Simulation summary

KTaO3 in its perovskite form, (001)-oriented film under +2% biaxial strain, Amm2 phase, pseudocubic axes with a ≤ b by LDA (remark: not checked against measurements) => mean polar off-centring of tantalum along the a axis 0.090 angstrom, mean Ta polar displacement along the b axis 0.090 angstrom, c component of the average Ta polar displacement 0.000 angstrom